hybrid DFT (HSE06) gives an interstitial iridium atom in α-Al$_{2}$O$_{3}$ (total magnetization (μB): 0 for q = -1, 1 for q = -2) (remark: the same atoms are lower as another defect; such values missed their lab check) a Franck–Condon relaxation energy in charge state -1 after a vertical transition from charge state -2 of 2.73 eV.
DFT (r2SCAN) gives a vacancy of O next to interstitial H in bixbyite In2O3 (Ia-3) (net spin 0 μB at charge +3 and 1 μB at charge +2) (remark: one charge is never the lowest (negative U); the pair isn't bound at some charges; such values missed their lab check) a Franck–Condon relaxation energy in charge state +3 after a vertical transition from charge state +2 of 0.41 eV, a Huang–Rhys factor in charge state +3, starting from the geometry of charge state +2 of 11, an effective vibrational quantum ħΩ at charge +3 along the generalized coordinate Q between charge states +3 and +2 of 23 meV and an effective vibrational quantum ħΩ at charge +2 along the generalized coordinate Q between charge states +3 and +2 of 13 meV.
HISS gives a copper-for-gallium substitution in GaN (total magnetization (μB): 3 for q = +1, 2 for q = 0) (remark: such values missed their lab check) a Franck–Condon relaxation energy in charge state +1 after a vertical transition from charge state 0 of 0.51 eV, a Huang–Rhys factor in charge state +1, starting from the geometry of charge state 0 of 15, an effective vibrational quantum ħΩ at charge +1 along the generalized coordinate Q between charge states +1 and 0 of 28 meV, a Franck–Condon relaxation energy in charge state 0 after a vertical transition from charge state +1 of 0.44 eV, a Huang–Rhys factor in charge state 0, starting from the geometry of charge state +1 of 14 and an effective vibrational quantum ħΩ at charge 0 along the generalized coordinate Q between charge states +1 and 0 of 24 meV.
DD-r2SCAN gives N on O's site in monoclinic HfO2 (P21/c) (on the O site with 3 Hf neighbours at a mean 2.08 Å, net spin 1 μB at charge +4 and 0 μB at charge +3, in a metastable form at charge +3) (remark: it has rearranged away from the named sites; one charge is never the lowest (negative U); such values missed their lab check) a Franck–Condon relaxation energy in charge state +4 after a vertical transition from charge state +3 of 1.86 eV, a Huang–Rhys factor in charge state +4, starting from the geometry of charge state +3 of 55, an effective vibrational quantum ħΩ at charge +4 along the generalized coordinate Q between charge states +4 and +3 of 30 meV, a Franck–Condon relaxation energy in charge state +3 after a vertical transition from charge state +4 of 1.84 eV, a Huang–Rhys factor in charge state +3, starting from the geometry of charge state +4 of 40 and an effective vibrational quantum ħΩ at charge +3 along the generalized coordinate Q between charge states +4 and +3 of 43 meV.
DFT (r2SCAN) predicts that Hf on In's site next to a vacancy of O in InGaZnO4 (P2/m) (with its cations ordered, on the In site with 6 O neighbours at a mean 2.19 Å and the O site with 1 Ga + 3 In neighbours at a mean 2.15 Å, net spin 0 μB at charge +3 and 1 μB at charge +2) (remark: one charge is never the lowest (negative U); the pair isn't bound at some charges; from an extrapolated curve; such values missed their lab check) has a Franck–Condon relaxation energy in charge state +2 after a vertical transition from charge state +3 of 0.80 eV and a Huang–Rhys factor in charge state +2, starting from the geometry of charge state +3 of 37.
hybrid DFT (HSE06) gives an interstitial hydrogen atom in Ge (total magnetization (μB): 0 for q = +1, 1 for q = 0) (remark: one charge is never the lowest (negative U); from an extrapolated curve; such values missed their lab check) a Franck–Condon relaxation energy in charge state 0 after a vertical transition from charge state +1 of 0.02 eV and a Huang–Rhys factor in charge state 0, starting from the geometry of charge state +1 of 1.3.
HISS gives a native carbon interstitial in 4H-SiC (P6$_{3}$mc) (total magnetization (μB): 0 for q = +2, 1 for q = +1) (remark: such values missed their lab check) a Franck–Condon relaxation energy in charge state +2 after a vertical transition from charge state +1 of 0.60 eV, a Huang–Rhys factor in charge state +2, starting from the geometry of charge state +1 of 9.0, an effective vibrational quantum ħΩ at charge +2 along the generalized coordinate Q between charge states +2 and +1 of 62 meV, a Franck–Condon relaxation energy in charge state +1 after a vertical transition from charge state +2 of 0.59 eV, a Huang–Rhys factor in charge state +1, starting from the geometry of charge state +2 of 8.5 and an effective vibrational quantum ħΩ at charge +1 along the generalized coordinate Q between charge states +2 and +1 of 64 meV.
hybrid DFT (HSE06) predicts that interstitial H in hexagonal La2O3 (P-3m1) (net spin 0 μB at charge +1 and 1 μB at charge 0) (remark: one charge is never the lowest (negative U); such values missed their lab check) has a Franck–Condon relaxation energy in charge state +1 after a vertical transition from charge state 0 of 1.03 eV, a Huang–Rhys factor in charge state +1, starting from the geometry of charge state 0 of 33, an effective vibrational quantum ħΩ at charge +1 along the generalized coordinate Q between charge states +1 and 0 of 26 meV and an effective vibrational quantum ħΩ at charge 0 along the generalized coordinate Q between charge states +1 and 0 of 24 meV.
DFT (r2SCAN) predicts that an interstitial iron atom in low quartz (SiO$_{2}$) (total magnetic moment 3 μB for q = -1 and 2 μB for q = -2, metastable configuration at q = -2) (remark: from an extrapolated curve; such values missed their lab check) has a Franck–Condon relaxation energy in charge state -2 after a vertical transition from charge state -1 of 2.46 eV.
DD-r2SCAN predicts that Te on O's site in beta-Ga2O3 (C2/m) (on the O site with 3 Ga neighbours at a mean 1.91 Å, net spin 0 μB at charge +4 and 1 μB at charge +3) (remark: the same atoms are lower as another defect; a lower electronic state was found; one charge is never the lowest (negative U); an unsure charge correction; from an extrapolated curve; such values missed their lab check) has a Franck–Condon relaxation energy in charge state +3 after a vertical transition from charge state +4 of 2.22 eV.
HISS gives a selenium-for-nitrogen substitution in beta-Si$_{3}$N$_{4}$ (at the N site with 3 Si neighbors (average distance 1.74 Å), spin moment 0 μB in the +1 charge state and 1 μB in the 0 charge state, with the 0 charge state in a metastable structure) (remark: one charge is never the lowest (negative U); such values missed their lab check) a Franck–Condon relaxation energy in charge state +1 after a vertical transition from charge state 0 of 1.86 eV, a Huang–Rhys factor in charge state +1, starting from the geometry of charge state 0 of 31, an effective vibrational quantum ħΩ at charge +1 along the generalized coordinate Q between charge states +1 and 0 of 57 meV, an effective vibrational quantum ħΩ at charge 0 along the generalized coordinate Q between charge states +1 and 0 of 57 meV and a PL FWHM (0 K, hole capture, initial charge 0) of 0.82 eV.
DFT (r2SCAN) gives a sulfur-for-silicon substitution in zinc-blende SiGe (atomically ordered alloy, net magnetization 0 μB/cell (q = +2), 1 μB/cell (q = +1)) (remark: such values missed their lab check) a Franck–Condon relaxation energy in charge state +2 after a vertical transition from charge state +1 of 0.03 eV, a Huang–Rhys factor in charge state +2, starting from the geometry of charge state +1 of 1.2, an effective vibrational quantum ħΩ at charge +2 along the generalized coordinate Q between charge states +2 and +1 of 26 meV, a Franck–Condon relaxation energy in charge state +1 after a vertical transition from charge state +2 of 0.03 eV, a Huang–Rhys factor in charge state +1, starting from the geometry of charge state +2 of 1.1 and an effective vibrational quantum ħΩ at charge +1 along the generalized coordinate Q between charge states +2 and +1 of 27 meV.
HISS predicts that the hydrogen–carbon complex ($\mathrm{H_{i}}$–$\mathrm{C_{Si}}$) in Si (total magnetization (μB): 1 for q = 0, 0 for q = -1) (remark: such values missed their lab check) has a Franck–Condon relaxation energy in charge state 0 after a vertical transition from charge state -1 of 0.13 eV, a Huang–Rhys factor in charge state 0, starting from the geometry of charge state -1 of 5.3, an effective vibrational quantum ħΩ at charge 0 along the generalized coordinate Q between charge states 0 and -1 of 24 meV, a Franck–Condon relaxation energy in charge state -1 after a vertical transition from charge state 0 of 0.08 eV, a Huang–Rhys factor in charge state -1, starting from the geometry of charge state 0 of 4.0 and an effective vibrational quantum ħΩ at charge -1 along the generalized coordinate Q between charge states 0 and -1 of 21 meV.
DD-r2SCAN gives a cobalt-for-hafnium substitution in HfZrO$_{4}$ (Pc) (total magnetization (μB): 3 for q = -2, 2 for q = -3) (remark: such values missed their lab check) a Franck–Condon relaxation energy in charge state -2 after a vertical transition from charge state -3 of 1.33 eV, a Huang–Rhys factor in charge state -2, starting from the geometry of charge state -3 of 46, an effective vibrational quantum ħΩ at charge -2 along the generalized coordinate Q between charge states -2 and -3 of 25 meV and an effective vibrational quantum ħΩ at charge -3 along the generalized coordinate Q between charge states -2 and -3 of 19 meV.
DD-r2SCAN predicts that a vacant indium site in InP (total magnetization (μB): 2 for q = -1, 1 for q = -2) (remark: the same atoms are lower as another defect; the spin is unsure; from an extrapolated curve; such values missed their lab check) has a Franck–Condon relaxation energy in charge state -1 after a vertical transition from charge state -2 of 0.25 eV and a Huang–Rhys factor in charge state -1, starting from the geometry of charge state -2 of 20.
DD-r2SCAN predicts that a silicon-for-nitrogen substitution in AlN (total magnetization (μB): 1 for q = +4, 2 for q = +3) (remark: it has rearranged away from the named sites; one charge is never the lowest (negative U); an unsure charge correction; such values missed their lab check) has a Franck–Condon relaxation energy in charge state +4 after a vertical transition from charge state +3 of 1.33 eV and a Franck–Condon relaxation energy in charge state +3 after a vertical transition from charge state +4 of 2.10 eV.